Computed values

When 2H-TaS2 (P63/mmc) (-1.5% uniaxial strain along [1-100]) is calculated with rVV10, the density of states N(E) averaged over approximately E_F ± 0.2 eV is 0.809 states/eV per atom, the energy difference ΔE with respect to the unstrained lattice is 2.217 meV per atom and the uniaxial stress (+ tensile, − compressive) is -2.464 GPa.

When Cu₅Au (P4/mmm) is calculated with r2SCAN, the density of states N(E) averaged over approximately E_F ± 0.2 eV is 0.283 states/eV per atom, the ħω_p (directional average) is 8.274 eV, the ab-plane unscreened plasma frequency is 8.218 eV, the Drude ħω_p (c-axis component) is 8.386 eV, the direction-averaged ρλ is 7.790 10⁻¹⁶ Ω m² and the product of resistivity and electron mean free path in the ab plane is 7.602 10⁻¹⁶ Ω m².

When GaHf₂C (R3m) is calculated with HSE06, the density of states N(E) averaged over approximately E_F ± 0.2 eV is 0.191 states/eV per atom and the Fermi velocity averaged over the Fermi surface is 7.521 10⁵ m/s.

We ran rSCAN on CrB-type YGe (+0.8% (001) biaxial strain) and found that its density of states N(E) averaged over approximately E_F ± 0.2 eV is 0.451 states/eV per atom, its Fermi velocity averaged over the Fermi surface is 5.014 10⁵ m/s, its energy difference ΔE with respect to the unstrained lattice is 1.648 meV per atom and its average in-plane stress (σ_xx + σ_yy)/2 (tensile > 0) is 1.422 GPa.